Formula, Theory, Remark, ΔE relative to I-43d [meV per atom]
β-silicon nitride, r2SCAN meta-GGA, doubtful: it includes the strain energy of another functional's geometry, -98.11